DFT results

tetragonal Ni4PdAlP in P4/mmm | r²SCAN | ratio of absorption cross-section to particle volume for a small sphere suspended in water at wavelengths of 400 to 700 nm 15 μm²/μm³ | ratio of absorption cross-section to particle volume for a small sphere suspended in water at wavelengths of 700 to 1350 nm 3.4 μm²/μm³
Ca3AlO in Pm-3m | r²SCAN | ratio of absorption cross-section to particle volume for a small sphere suspended in water at wavelengths of 400 to 700 nm 14 μm²/μm³ | ratio of absorption cross-section to particle volume for a small sphere suspended in water at wavelengths of 700 to 1350 nm 16 μm²/μm³
monoclinic YZr5N6 in C2/m | r²SCAN | ratio of absorption cross-section to particle volume for a small sphere suspended in water at wavelengths of 400 to 700 nm 63 μm²/μm³ | ratio of absorption cross-section to particle volume for a small sphere suspended in water at wavelengths of 700 to 1350 nm 0.85 μm²/μm³
ScZrN in P-6m2 | r²SCAN | ratio of absorption cross-section to particle volume for a small sphere suspended in water at wavelengths of 400 to 700 nm 19 μm²/μm³ | ratio of absorption cross-section to particle volume for a small sphere suspended in water at wavelengths of 700 to 1350 nm 6.4 μm²/μm³
MgIr2In4 in R-3m | r²SCAN | ratio of absorption cross-section to particle volume for a small sphere suspended in water at wavelengths of 400 to 700 nm 22 μm²/μm³ | ratio of absorption cross-section to particle volume for a small sphere suspended in water at wavelengths of 700 to 1350 nm 5.5 μm²/μm³
orthorhombic RuAl6 in Cmcm | r²SCAN | ratio of absorption cross-section to particle volume for a small sphere suspended in water at wavelengths of 400 to 700 nm 8.2 μm²/μm³ | ratio of absorption cross-section to particle volume for a small sphere suspended in water at wavelengths of 700 to 1350 nm 3.5 μm²/μm³
hexagonal Pd2InSb in P-6m2 | r²SCAN | ratio of absorption cross-section to particle volume for a small sphere suspended in water at wavelengths of 400 to 700 nm 17 μm²/μm³ | ratio of absorption cross-section to particle volume for a small sphere suspended in water at wavelengths of 700 to 1350 nm 5.7 μm²/μm³
cubic UNi4In in F-43m | r²SCAN | ratio of absorption cross-section to particle volume for a small sphere suspended in water at wavelengths of 400 to 700 nm 12 μm²/μm³ | ratio of absorption cross-section to particle volume for a small sphere suspended in water at wavelengths of 700 to 1350 nm 4.8 μm²/μm³